We ran HSE06 on C on N's site near the interface of Si3N4 on the polar faces of GaN (3.9 Å into the GaN from interface 1, the Ga face, (0001), of GaN against Si3N4) (remark: one site in one model; this method missed its lab check) and found that its 0/-1 CTL relative to the GaN VBM is 0.90 eV.

When Ca on Ga's site near the interface of Al2O3 on GaN(0001) (3.3 Å into the GaN from interface 1, the Ga face, (0001), of GaN against Al2O3) is calculated with HSE06 (remark: one site in one model; a metastable level; this method missed its lab check), the 0/-1 CTL relative to the GaN VBM is 0.76 eV.

We ran HISS on an O vacancy near the interface of SiO2 on the polar faces of GaN (2.5 Å into the amorphous SiO2 from interface 1, the Ga face, (0001), of GaN against SiO2) (remark: one site in one model; a metastable level in HSE06; the defect moves or rebonds away from this site; the same calculation in HSE06 missed its lab check) and found that its +2/+1 CTL relative to the GaN VBM is 2.94 eV.